First-principles data

When Na₂Nb₂Se₃S (P3m1, no. 156) is calculated with DFT (PBEsol) (remark: without LO-TO splitting), the highest optical phonon frequency at Γ is 386 1/cm.
When CaGaAl₂ (Pnma, no. 62) is calculated with DFT (PBEsol) (remark: without LO-TO splitting), the highest optical phonon frequency at Γ is 365 1/cm.
We ran PET-OMat-S (machine-learned potential) on PdAu₂Sn₂ (C2/c, no. 15) (remark: without LO-TO splitting) and found that its highest optical phonon frequency at Γ is 145 1/cm.
We ran PET-OMat-S (machine-learned potential) on Fe₂Al (I4/mmm, no. 139) (remark: without LO-TO splitting) and found that its highest optical phonon frequency at Γ is 330 1/cm.
When ScZrTi2P2 (I4mm) is calculated with DFT (PBEsol) (remark: without LO-TO splitting), the highest optical phonon frequency at Γ is 362 1/cm.
When Cd₃Zn₂SSe₄ (R3m, no. 160) is calculated with MACE-MPA-0+D3(BJ) (machine-learned potential) (remark: without LO-TO splitting), the highest optical phonon frequency at Γ is 283 1/cm.
When HfTiPdCu (P4mm, no. 99) is calculated with DFT (PBEsol) (remark: without LO-TO splitting), the highest optical phonon frequency at Γ is 259 1/cm.
We ran PET-OMat-S (machine-learned potential) on PbCdSnTe3 (Imm2) (remark: without LO-TO splitting) and found that its highest optical phonon frequency at Γ is 109 1/cm.
We ran DFT (PBEsol) on zinc-blende BePo (F4̄3m, no. 216) (remark: without LO-TO splitting) and found that its highest optical phonon frequency at Γ is 437 1/cm.
When Sc₃RhAu₂ (P4/mmm, no. 123) is calculated with DFT (PBEsol) (remark: without LO-TO splitting), the highest optical phonon frequency at Γ is 256 1/cm.
When NbGe₂ (P6₄22, no. 181) is calculated with DFT (PBEsol) (remark: without LO-TO splitting), the highest optical phonon frequency at Γ is 265 1/cm.
We ran rVV10 on Nb3VTe8 (R-3m) (remark: not the ground state; without LO-TO splitting) and found that its highest optical phonon frequency at Γ is 246 1/cm.
We ran DFT (PBEsol) on Zr2AuAg (I4/mmm) (remark: without LO-TO splitting) and found that its highest optical phonon frequency at Γ is 211 1/cm.
We ran MACE-MPA-0 (machine-learned potential) on Cr₃Pd₂ (I4/mmm, no. 139) (remark: doubtful: it relaxed to a cell whose proportions differ from the given one's by over 8%; without LO-TO splitting) and found that its highest optical phonon frequency at Γ is 204 1/cm.
We ran PET-OMat-S (machine-learned potential) on Mg₂Zr₂Zn (I4/mmm, no. 139) (remark: without LO-TO splitting) and found that its highest optical phonon frequency at Γ is 239 1/cm.
We ran MACE-MPA-0 (machine-learned potential) on La3CoBi (I4/mcm) (remark: doubtful; without LO-TO splitting) and found that its highest optical phonon frequency at Γ is 125 1/cm.
When PbSn₂Se₂Te (P3m1, no. 156) is calculated with DFT (PBEsol) (remark: without LO-TO splitting), the highest optical phonon frequency at Γ is 149 1/cm.
When RuIrNi₂Al₄ (R3̄m, no. 166) is calculated with DFT (PBEsol) (remark: without LO-TO splitting), the highest optical phonon frequency at Γ is 346 1/cm.
We ran DFT (PBEsol) on BaPt2Zn4 (P42/mnm) (remark: without LO-TO splitting) and found that its highest optical phonon frequency at Γ is 194 1/cm.
We ran DFT (PBEsol) on CoCrAs2 (Pmn21) (remark: without LO-TO splitting) and found that its highest optical phonon frequency at Γ is 336 1/cm.
When Ca₃Cu₂O₅ (Immm, no. 71) is calculated with SevenNet-0 (machine-learned potential) (remark: without LO-TO splitting), the highest optical phonon frequency at Γ is 589 1/cm.
When Ga₂Al₃O₈ (C2/m, no. 12) is calculated with DFT (PBEsol) (remark: without LO-TO splitting), the highest optical phonon frequency at Γ is 758 1/cm.
We ran MACE-MPA-0 (machine-learned potential) on Mn₄AlC₂As (P6̄m2, no. 187) (remark: without LO-TO splitting) and found that its highest optical phonon frequency at Γ is 410 1/cm.
We ran DFT (PBEsol) on TiRuFeGe (F4̄3m, no. 216) (remark: without LO-TO splitting) and found that its highest optical phonon frequency at Γ is 270 1/cm.